First-principles data

Ag2Sn intermetallic, film with its surfaces parallel to the (100) planes, ~7 Å thick, outermost Sn replaced by In; HSE06 (remark: doubtful); near-Fermi-level density of states (DOS, window half-width ≈ 0.2 eV) 0.321 states/eV per atom
Co4Ag5Cu3 intermetallic in P3m1, copper-site iron (site 3 of 3), x_Fe = 11.1%; r²SCAN; unit-cell parameter a 2.704 Å; lattice parameter c 26.28 Å; ⟨d⟩ from the doped site to its 12 NNs 2.678 Å; volume change per atom -0.047 %
SnGa4S7 in Pc; BEEF-vdW; heat of formation -0.7 eV/atom
zircon-type lanthanum vanadate, vanadium-site platinum, x_Pt = 25%; HSE06; unit-cell parameter a 7.471 Å; lattice parameter c 6.648 Å; ⟨d⟩ from the doped site to its 4 NNs 1.859 Å; volume change per atom 2.276 %
ordered W0.5Mo0.5TeS0.5Se0.5, two-dimensional (2D) nanosheet; r²SCAN (remark: doubtful); E_vac − E_CBM 3.9 eV
RhCoCu2Al6 intermetallic in P3m1, neutral rhodium antisite on the aluminum site (next to 6 Al, 3 Co, 1 Cu and 1 Rh), 30-atom host supercell, chemical potentials taken from the elemental phases; SevenNet-0 (machine-learned potential); formation enthalpy 0.1 eV
BaMn2Bi2 in I4/mmm, (100) surface, 6.8 Å film; PBEsol (remark: not the ground state); magnetic moment 1.2 μB per atom
AuBiOS in Cmme, Mg substituting for Bi, 1 in 8; r2SCAN+SOC (remark: doubtful: it includes the strain energy of another functional's geometry); ΔE_sub -2.9 eV